First-principles data

DFT-r2SCAN run on β-quartz germanium oxide in P6₂22, #180 finished: CBM effective mass = 0.39 mₑ
DFT (LDA) run on cobalt nickel silicide (CoNiSi₄) in I4₁/amd, #141, (110) facet, 7.6 Å thick film finished: work function = 5.16 eV